Simulation summary

Compound	Symmetry	Case	Method	Remark	Result
alpha-quartz SiO2	#154	C dopant on a Si site adjacent to a Sn dopant on a Si site (CSi–SnSi), charge +1, spin 1/2, about C1 symmetry, nucleus: Si with 4 O at 1.60 to 1.67 Å, 1.67 Å from the atom with the most spin	DD-PBE0 on HSE06 geometries	the isotropic part lacks core polarization	²⁹Si isotropic hyperfine coupling constant 40.5 MHz; axial spin-dipolar term b of the ²⁹Si A-tensor (A∥ = a_iso + 2b) -0.80 MHz
oxidation of the Si-Si bond in the silicon cluster model Si(OH)3-SiH3 by H2O2 in aqueous solution	-	6 further explicit waters, etchant at 1 mol/L, multistep oxidation	ωB97M-V/C-PCM//B3LYP-D4	this method missed its lab check; the change with temperature is unreliable	per-bond log10 TST rate (rate in s⁻¹) for 1 M etchant at T = 80 °C -3.5
Ir(111) with one fcc-bound O atom per four top-layer Ir atoms (2×2 periodicity)	-	C atom (bonded to O and 2 C) of intact adsorbed hexafluoroacetylacetone (enol), coverage 0.98 per nm²	PBEsol ΔSCF on r2SCAN+rVV10 geometries	not checked against measurements; a bond of the surface opens	core-level C 1s binding-energy shift (relative to C bonded to O and 2 C in gaseous Hhfac, 1.23, 1.43 and 1.54 Å from its heavy neighbours, after adding the adsorbate-free surface's work function) -3.15 eV
the reaction CCHCCHCHO* + O* → CCHCCHCO* + OH* on Ru(0001)	-	-	rev-vdW-DF2	this method missed its lab check	reaction barrier referenced to the separately adsorbed reactants 1.55 eV
otherwise hydrogen-covered GaN(0001) surface	-	reaction CH3* + H* → CH4(g) (recombinative desorption) at two neighbouring top atoms (Ga-CH3 and Ga-H), H on three top atoms in four, 1.05 nm² cell	HSE06-D3(BJ)//r2SCAN+rVV10	r2SCAN+rVV10 missed its lab check on barriers	E_a 2.63 eV; E_b,rev referenced to the adsorbed products 0.55 eV
the gas-phase dissociative electron attachment e⁻ + TiCl(NH2)3 → TiCl(NH2)2⁻ + NH2	-	-	r2SCAN-D4//ωB97X-D3(BJ)	not checked against measurements; a ground state's spin is unsure	thermochemical onset at 0 K 3.21 eV
4H-SiC	#186	missing Si atom adjacent to interstitial H (v_Si–H_i), 4H polytype, charge -2, C1 but nearly Cs symmetry	PBEsol at r2SCAN's lattice	-	bond length r(H–C) in the defect centre 1.117 angstrom
(331) twin in C54-type TiSi2	-	with a the shortest axis and c the longest	DFT-r2SCAN	not checked against measurements	W_sep (work of separation) 2.98 J/m^2